| Formula | Symmetry | Case | Functional | Remark | Result |
|---|---|---|---|---|---|
| a-InGaZnO (In:Ga:Zn = 1:3:6) | - | Ga atom (bonded to 4 O at 1.83 to 1.89 Å) (the 3rd highest in coupling of 3 such), pristine structure from quench run 5 | r2SCAN with semicore states | such values missed their lab check; a learned potential made the glass; the sign means little, as η is near 1 | quadrupole coupling C_Q of ⁷¹Ga -17.6 MHz |
| bare Cu(111) | - | Al atom (in CH3Al; bonded to C, and to 3 Cu of the surface) of the adsorbed product of the step AlMe2* → AlMe* + Me* (earlier: AlMe3 monomer dissociates at its bond to Me), coverage 1.14 per nm² | PBEsol ΔSCF on r2SCAN+rVV10 geometries | its lab check passed, but had no case like this; its calibration, in a metal, may not carry over; the product may have lower forms | core-level Al 2p3/2 binding energy (from the Fermi level, calibrated to one measured line) 72.79 eV |
| Ti$_{3}$SiC$_{2}$ | P6$_{3}$/mmc, #194 | Ir diffusion by exchange with a vacancy, occupying the Si lattice site, associated with a missing Si atom | RPBE on r2SCAN geometries | the same calculation in r2SCAN missed its lab check | activation energy of diffusion at a fixed vacancy concentration 0.64 eV |
| bare (0001) surface of α-Al$_{2}$O$_{3}$ | - | Co atom (in C11H10Co2O5; bonded to 5 C and Co, and to Al of the surface) of the adsorbed product of the step CCTBA → CO* + C11H10Co2O5* (CCTBA dissociates at its Co-C bond), coverage 0.73 × 10¹⁴ cm⁻² | r2SCAN on r2SCAN+rVV10 geometries | the product may have lower forms | Bader charge of Co (ground state) 0.30 e; Bader charge of Co (with the core hole, counting its charge) 0.22 e; adsorbate's gain of Bader electrons with the core hole (which overstates the charge transfer) 0.18 |
| CaF$_{2}$(111) | - | reaction Ca* + F* + Ga(NMe2)3(g) → Ca(NMe2)* + GaF(NMe2)2(g) at a top Ca atom (originally bonded to 7 F), 1.52 nm² slab cell | r2SCAN+rVV10 | not checked against measurements | reaction energy of the ligand's uptake 1.46 eV |
| clean InAs(001)-β2(2×4) | - | reaction AsH3(g) → AsH2* + H* (dissociative adsorption; AsH2 goes to the In atom and H to the As atom) at a threefold atom at the trench's edge and the dimer atom that it bears (bare In and bare As), 2.96 nm² cell | rev-vdW-DF2//r2SCAN+rVV10 | r2SCAN+rVV10 missed its lab check on barriers | activation barrier (from the adsorbed state) 0.99 eV; transition-state energy (relative to the separated reactants) 0.55 eV; reverse barrier 1.21 eV |
| isolated slab with 5 metal-atom layers built from bulk non-polar Pbcn HfO$_{2}$ in the (111) orientation | - | -1.5% biaxially strained bare slab, indexed to a 4.9 × 5.7 × 5.2 Å cell | r2SCAN+rVV10 | the same calculation in HSE06 missed its lab check; it may have no barrier to the lower form; only metastable; the k-mesh can miss a band edge | ionisation energy (from the bulk band edge, face with the higher vacuum level) 7.70 eV; ionisation energy (from the bulk band edge, face with the lower vacuum level) 7.55 eV |
| amorphous In-Ga-Zn oxide (In:Ga:Zn = 3:2:1) | - | O atom (bonded to 1 In and 2 Ga; 2.57 Å from the defect) at an O vacancy holding two H (charge 0; as two H on metals; the missing O was bonded to 3 In and 1 Ga; nearest metals In at 2.1 Å, Ga at 2.2 Å, In at 2.4 Å, In at 2.4 Å and Ga at 3.7 Å) | HSE06 on r2SCAN geometries | such values missed their lab check; a learned potential made the glass | quadrupole coupling C_Q of ¹⁷O 5.37 MHz |
| the gas-phase ligand exchange AlH2Cl + BH3 → AlH3 + BH2Cl | - | - | collision-limit rate theory on ωB97M-V//ωB97X-D3(BJ) | not checked against measurements; no saddle was found, and the real rate may be far lower; the pair may be trapped as a complex | log10 of an upper bound on the reaction probability per collision (100 °C, high-pressure limit) -9.1; log10 of an upper bound on the reaction probability per collision (200 °C, high-pressure limit) -7.2; log10 of an upper bound on the reaction probability per collision (300 °C, high-pressure limit) -6.0; log10 of an upper bound on the reaction probability per collision (400 °C, high-pressure limit) -5.1 |
| a-InGaZnO (In:Ga:Zn = 2:1:1) | - | O atom (bonded to 1 In, 1 Ga and 1 Zn; 3.36 Å from the defect) at interstitial H (charge -1; as H on metal; nearest metals In at 1.8 Å, In at 1.9 Å, Zn at 2.7 Å, Zn at 3.0 Å and In at 3.2 Å) | HSE06 on r2SCAN geometries | such values missed their lab check; a learned potential made the glass; usually not the lowest form at this charge | quadrupole coupling C_Q of ¹⁷O 4.36 MHz |
| a Si dangling bond (backed by two Ge and one O) near the interface of HfO2/SiO2 on Si0.75Ge0.25(001) strained to Si | - | 0.4 Å into the Si0.75Ge0.25 from interface 4, the lower (001) face of Si0.75Ge0.25 against SiO2, total charge +1, reaction: Si-H → H in one of that atom's back bonds | r2SCAN + transition-state theory with a kT/h prefactor | one path at one site in one model; a carrier stays in the bands, so the reacting atoms have another charge; the same calculation in HSE06 missed its lab check | log10 of the zero-point-corrected forward rate per second (at 125 °C) -10.4; log10 of the zero-point-corrected forward rate per second (at 400 °C) -0.7 |
| a-GaZnO (Ga:Zn = 2:1) | - | O atom (bonded to 3 Ga; 2.65 Å from the defect) at an O vacancy (charge 0; the missing O was bonded to 2 Ga and 1 Zn; nearest metals Zn at 1.6 Å, Ga at 1.7 Å, Ga at 2.4 Å, Ga at 3.1 Å and Ga at 3.2 Å) | DFT (r2SCAN) | not checked against measurements; a learned potential made the glass; with the core hole its sign may differ | initial-state O 1s binding-energy shift (relative to its element's mean in the defect-free film) 0.81 eV; initial-state O 1s binding-energy shift (relative to the same atom without the defect) 0.35 eV |
| wurtzite ZnO | P6$_{3}$mc, #186 | defect pair of a Si atom occupying a Zn lattice site and a Cu atom occupying a Zn lattice site (Si$_{\mathrm{Zn}}$–Cu$_{\mathrm{Zn}}$), most favourable atomic arrangement for each defect charge | hybrid DFT (HSE06) | a doubtful electronic state; not checked against measurements | change in formation energy at a hydrostatic volume change of -1.5% (charge +2, Fermi level at the valence band top) 17 meV; change in formation energy at a hydrostatic volume change of +1.5% (charge +2, Fermi level at the valence band top) -23 meV; change in formation energy at +2% biaxial strain in the (001) plane (charge +2, Fermi level at the valence band top) -195 meV; change in formation energy at -1% strain under uniaxial stress along [100] in the most favourable orientation (charge +2, Fermi level at the valence band top) 46 meV; change in formation energy at +1% strain under uniaxial stress along [100] in the most favourable orientation (charge +2, Fermi level at the valence band top) 2 meV |
| Al$_{2}$Sc | Fd$\bar{3}$m, #227 | freestanding 0.36 nm thick membrane with (110) surface orientation, made, 3-atomic-layer slab with two Al-terminated surfaces | PBEsol on rescaled r2SCAN geometries | this method missed its lab check on elements' work functions | work function 4.27 eV |
| HfZrO$_{4}$ | Pc, #7 | defect pair of an O self-interstitial and a W atom occupying a Hf lattice site (O$_{\mathrm{i}}$–W$_{\mathrm{Hf}}$), polar orthorhombic phase, Hf and Zr in alternate (001) planes, charge -1, spin 1/2, about C1 symmetry, nucleus: Zr with 7 O at 2.05 to 2.28 Å, 3.48 Å from the atom with the most spin | hybrid DFT (HSE06) | hardly checked against measurements for such a metal; the isotropic part is numerically unsure by about 3 MHz; the isotropic part lacks core polarization | isotropic ⁹¹Zr hyperfine coupling a -12.7 MHz |
| single Au adatom at a square-microfacet (A-type) step on the Ti(0001) surface | - | - | DFT (PBEsol) | - | distance to the nearest Ti atom (at the step's foot) 2.65 Å; magnitude of its Hirshfeld spin moment (at the step's foot) 0.02 μB |
| co-substituted antipolar Pbca-ZrO$_{2}$ with Sc at a cation fraction of 3.12% and Cl at an anion fraction of 1.56% | - | fully relaxed, single Zr$_{31}$ScO$_{63}$Cl SQS | r2SCAN+rVV10 | not checked against measurements | energy relative to the polar Pca21 phase -14.8 meV per formula unit |
| amorphous In-Ga oxide (In:Ga = 1:5) | - | In atom (bonded to 6 O; 2.56 Å from the defect) at interstitial H (charge -1; as a hydroxyl; nearest metals Ga at 2.2 Å, In at 2.6 Å, Ga at 2.8 Å, Ga at 2.8 Å and Ga at 3.1 Å) | LAK on r2SCAN geometries | such values missed their lab check, which had only other elements; a learned potential made the glass; metals trap two of the electrons, and in HSE06 such forms are almost never as stable as charge +1; includes a lasting rearrangement of the glass; the sign means little, as η is near 1 | quadrupole coupling C_Q of ¹¹⁵In -110 MHz |
| Ru/Si-terminated CsCl-type RuSi(110) precovered with 7.2 Cl per nm², with CH$_{3}$ adsorbed | - | slab cell with a surface area of 0.97 nm² | rev-vdW-DF2 | the surface itself rearranges; the layer rearranges into a higher form than its reference, and a lower one may exist | shortest bond from adsorbate C to surface Si 1.90 Å; C-H bond length within the adsorbate 1.10 Å |
| penetration of atomic phosphorus into the aluminum-terminated (110) surface of Al$_{3}$Ti | - | P areal density 1.4 nm⁻², from the energetically preferred site in the top 2.15 Å to that 2.15–5 Å below the surface | RPBE on rescaled rev-vdW-DF2 geometries | not checked against measurements; a host atom moved far off its site; metastable, as a structure with a displaced host atom lies over 1 eV lower; the saddle leads to a state with a displaced host atom; not the effective barrier, as the route passes a lower minimum that would trap the atom | energy of the saddle point relative to the starting site (without zero-point energy) 0.61 eV |
| the reaction RuOF4* → RuOF3* + F* on Ru(0001) precovered with 13.8 Al per nm² | - | 1.02 nm² cell | harmonic transition-state theory on RPBE//rev-vdW-DF2 | may be too fast, as any rise to the separated fragments isn't counted; further bonds break past the saddle | log10 of the reaction probability per collision from the gas (300 °C) 0.0 |
| Al monomer on Rh(110) | - | - | transition-state theory on r2SCAN+rVV10 with PBEsol's prefactor | this method missed its lab check on barriers; the slab's magnetism may be an artefact; the prefactor is assumed, and may be tenfold off | rate per path of exchange with a surface atom (25 °C) 9400 s⁻¹; rate per path of exchange with a surface atom (100 °C) 480000 s⁻¹; rate per path of exchange with a surface atom (250 °C) 4.3e+07 s⁻¹; rate per path of exchange with a surface atom (400 °C) 5.2e+08 s⁻¹ |
| diamond cubic Si | Fd-3m | Au on Si's site next to interstitial Li, charge -2, atom: Si with 3 Si at 2.33 to 2.36 Å, 1 Au at 2.40 Å and 1 Li at 2.69 Å, 2.4 Å from the defect | r2SCAN ΔSCF | such values missed their lab check; one k-point can split like atoms by about 0.3 eV; the frozen core may make Si's shifts 10 to 20% too large | core-level Si 2p binding-energy shift (relative to the perfect crystal) -1.11 eV; initial-state part of the Si 2p shift (relative to the perfect crystal) -1.06 eV; final-state (screening) part of the Si 2p shift (relative to the perfect crystal) -0.05 eV |
| clean TiN(100) surface | - | one impact of a neutral 25 eV Ar atom, normal incidence, aimed 0.1 Å from the highest atom (N), path passing 0.10 Å from N at the top and 0.10 Å from Ti 2.2 Å below the top, slab at 0 K, depth below the host's highest atom (negative above) | r2SCAN molecular dynamics | one trajectory, not a mean | kinetic energy of the slab (at 54.3 fs) 5.77 eV; kinetic energy of the slab (at 70.4 fs) 6.65 eV; kinetic energy of the slab (at 83.9 fs) 6.59 eV; kinetic energy of the slab (at 97.6 fs) 7.34 eV; kinetic energy of the slab (at 124 fs) 11.83 eV; kinetic energy of the slab (at 138.6 fs) 8.13 eV |
| alpha-quartz SiO$_{2}$ | - | defect pair of interstitial Cu and a B atom occupying a Si lattice site (Cu$_{\mathrm{i}}$–B$_{\mathrm{Si}}$), M$_{tot}$ = 1 μ_B at q = +1, M$_{tot}$ = 0 μ_B at q = 0 | HSE06 + one-dimensional multiphonon theory | from an extrapolated curve; depends on where the coupling is taken; such values missed their lab check badly, and real capture can be far faster | direct multiphonon capture cross-section at 300 K (hole capture at charge 0) 3.2e-19 cm²; direct multiphonon capture cross-section at 150 K (hole capture at charge 0) 1.2e-19 cm²; direct multiphonon capture cross-section at 450 K (hole capture at charge 0) 9.2e-19 cm²; direct multiphonon capture coefficient at 300 K (hole capture at charge 0) 1.8e-12 cm³/s; activation energy of the capture cross-section near 300 K (hole capture at charge 0) 0.05 eV |
| InP | P6$_{3}$mc, #186 | wurtzite, (10$\bar{1}$0)[$\bar{1}$2$\bar{1}$0] shear, all other stress components relaxed | DFT (r2SCAN) | - | strain normal to the plane (at 21% shear strain) 2.7 %; strain normal to the plane (at 24.5% shear strain) 3.3 %; strain normal to the plane (at 28% shear strain) 3.8 %; strain normal to the plane (at 31.5% shear strain) 4.3 %; strain normal to the plane (at 35% shear strain) 4.5 % |
| β-Ga2O3 | C2/m | Br on O's site, charge +2, spin 1/2, on the O site with 3 Ga at a mean 1.91 Å, about C1 symmetry, nucleus: Ga with 6 O at 1.92 to 2.16 Å, 2.16 Å from the atom with the most spin | hybrid DFT (HSE06) | this charge is never the stable one; the isotropic part lacks core polarization | principal ⁶⁹Ga hyperfine value (smallest in size) -41.5 MHz; principal ⁶⁹Ga hyperfine value (middle in size) -47.4 MHz; principal ⁶⁹Ga hyperfine value (largest in size) -47.9 MHz |
| a-InGaZnO (In:Ga:Zn = 5:1:6) | - | In atom (with a share of the trapped electrons; neighbours O at 2.14, 2.15 and 2.20 Å; nearest metal Ga at 2.77 Å; 1.7 Å from the defect) at an O vacancy holding one H (charge -1; as H on metal; the missing O was bonded to 2 In and 1 Ga; nearest metals Ga at 1.6 Å, In at 1.7 Å, In at 2.4 Å, Zn at 3.3 Å and Zn at 3.7 Å) | HSE06 ΔSCF on r2SCAN geometries | not checked against measurements; a learned potential made the glass; it may ionize in a larger cell; metals trap two of the electrons, and in HSE06 such forms are almost never as stable as charge +1; without the cell's charged background, about 0.2 eV higher per unit of positive charge | core-level In 3d binding-energy shift (relative to its element's mean in the defect-free film) -0.44 eV |
| rutile (TiO$_{2}$) | - | Cr atom occupying a Ti lattice site (Cr$_{\mathrm{Ti}}$), M$_{tot}$ = 2 μ_B at q = 0, M$_{tot}$ = 3 μ_B at q = -1 | HISS + one-dimensional multiphonon theory with HSE06 coupling | depends on the cell's size; the host also self-traps holes; near or past the s-wave limit, so it only shows fast capture; such values missed their lab check badly, and real capture can be far faster | direct multiphonon capture cross-section at 300 K (hole capture at charge -1) 1.8e-14 cm² |
| SiH$_{3}$N(CH$_{3}$)$_{2}$* → N(CH$_{3}$)$_{2}$* + SiH$_{3}$* on Cl-precovered, Si-terminated CoSi$_{2}$(111) (9.0 Cl/nm²) | - | slab cell with a surface area of 1.12 nm² | r2SCAN+rVV10//rev-vdW-DF2 | the same calculation in rev-vdW-DF2 missed its lab check on clean surfaces' barriers; the surface itself rearranges; the layer rearranges into a higher form than its reference, and a lower one may exist; may include a further rebuilding of the surface; a lower path may have been missed; no saddle, and the path may rise further | energy of the proposed path's top above the adsorbed reactant 2.93 eV; energy of the proposed path's top relative to the gas-phase reactant 2.52 eV |
| diffusion of the pair of substitutional Zn and a vacancy on Al sites along the Σ5 (310)[001] symmetric tilt grain boundary in L12 Al3Sc | - | - | DFT (PBEsol) | not checked against measurements | segregation energy from the same defect in bulk Al3Sc (negative if bound) -1.32 eV |
| elementary step SiI$_{3}$CH$_{3}$* → CH$_{3}$* + SiI$_{3}$* over silicon-terminated ZrSi$_{2}$(021) indexed with c < a < b | - | - | harmonic transition-state theory on optB88-vdW//rev-vdW-DF2 | the same calculation in rev-vdW-DF2 missed its lab check on barriers; the path may rise further; only an estimate, as no saddle converged; further bonds break past the saddle | log10 of the forward rate constant in s⁻¹ (200 °C) 10.9; log10 of the forward rate constant in s⁻¹ (300 °C) 11.2; log10 of the forward rate constant in s⁻¹ (400 °C) 11.4; log10 of the backward rate constant in s⁻¹ (300 °C, per site at unit coverages) 1.5; log10 of the reaction probability per collision from the gas (300 °C) 0.0 |